Computed values

With HSE, we obtain for an O-vacancy complex with 2 N in place of 2 neighboring O, near the interface between amorphous Al2O3 and the amorphous InGaZnO4 beneath it (0.6 Å into the a-Al2O3 from interface 1) (remark: one site in one model; a lower structure may be missing; a nearby site is lower; a lower state of another sort isn't counted; the defect moves or rebonds away from this site; includes a wider rearrangement of the stack; not checked against measurements) a passivation reaction energy (negative if exothermic) exchanging atoms with N2 molecules and O2 molecules (Fermi level at mid-gap of amorphous InGaZnO4) of 8.48 eV.

Calculations on an O-vacancy center (2 adjacent O exchanged for 2 N) near the interface in model 2 of the all-amorphous SiO2-on-InGaZnO4 heterostructure (6.6 Å into the a-InGaZnO4 from interface 1) with HISS (remark: one site in one model; a nearby site is lower; a lower state of another sort isn't counted; a lower structure may be missing; includes a wider rearrangement of the stack; an unsure charge correction; not checked against measurements) yield a passivation reaction energy (negative if exothermic) exchanging atoms with N2 molecules and O2 molecules (Fermi level at mid-gap of amorphous InGaZnO4) of 3.31 eV.